Computed values

## bare rutile TiO2(110), ordered monolayer of the carboxylic acid C13H23F3O2 (R-COOH → RCOO* + H*, R = 12,12,12-trifluorododecyl, H* on a surface anion), 3.49 molecules per nm², 2 per cell
rev-vdW-DF2 results
remark: this kind of calculation missed its lab check; sensitive to the slab's thickness; such changes were mostly too negative
vacuum level shift ΔE_vac on coating, excluding band bending: -0.63 eV